Q: What does DFT-r2SCAN give for BaSr3 (space group Pmmm)?
A: The average net Bader charge per Ba atom is 0.37 e and the average net Bader charge per Sr atom is -0.12 e.

Q: What does r2SCAN shifted to the HSE06 gap give for RbK₂OsO₄ (space group I4̄m2, tetragonal)?
A: The calculated energy difference ΔE (absorption onset minus band gap) is 1.03 eV, the absorption threshold for vertical transitions at α = 10 μm⁻¹ is 4.59 eV, the optical absorption coefficient for vertical transitions at a wavelength of 589 nm is 0.080 per μm and the theoretical maximum power conversion efficiency of a 0.5 μm thick solar cell from direct absorption is 2.5 %.

Q: What does DFT-HSE06 give for ZnTiF6·6H2O (space group R-3)?
A: The calculated band gap is 5.36 eV.

Q: What does r2SCAN+U give for FrCuNiF₆ (space group Imma, orthorhombic)?
A: The formation energy is -2.27 eV atom⁻¹.

Task: estimate the DFT-r2SCAN result for Sc₂TiS₄ (space group C2/m, monoclinic).
Answer: scandium 3d occupation number per atom 1.7, titanium 3d occupation number per atom 2.7, occupied Ti 3d band center relative to the valence band maximum -2.28 eV, sulfur 3p occupation number per atom 4.8 and occupied S 3p band center relative to the valence band maximum -4.07 eV

Q: What does DFT-HSE06 give for HgVCl₃ (space group P1̄, triclinic)?
A: The calculated band gap is 0.00 eV.

Task: estimate the DFT-r2SCAN result for ZnIn₅Ga (space group C2/c, monoclinic).
Answer: ε1 at 633 nm -42 and optical dielectric constant (imaginary part, 633 nm) 17

Q: What does DFT-r2SCAN give for NbVW (space group Cmme, orthorhombic)?
A: The average volume per atom is 15.7 Å3/atom.

Q: What does DFT-r2SCAN give for CuTaSe₃ (space group Pnma, orthorhombic)?
A: The principal component of the electric field gradient at the copper site is 3.04 ×10²¹ V/m², the asymmetry parameter of the electric field gradient at Cu is 0.18, the Cu quadrupolar coupling constant CQ (absolute value) is 16.2 MHz, the highest ν_NQR(Cu) is 8.12 MHz, the principal component of the electric field gradient at the tantalum site is -11.4 ×10²¹ V/m² and the asymmetry parameter of the electric field gradient at Ta is 0.07.

Q: What does r2SCAN+rVV10 give for K₃Bi₃SnS₈ (space group R3̄m, rhombohedral)?
A: The splitting of the top two valence bands is 0.00 eV.

Q: What does DFT-r2SCAN give for Sr₂Ag₃Sn (space group Cm, monoclinic)?
A: The ρλ along the worst axis is 49.8 ×10⁻¹⁶ Ω m².

Task: estimate the DFT-r2SCAN result for ordered Nb₃Ga₀.₅Al₀.₅ (space group Pm3̄, cubic).
Answer: average volume per atom 17.3 Å3/atom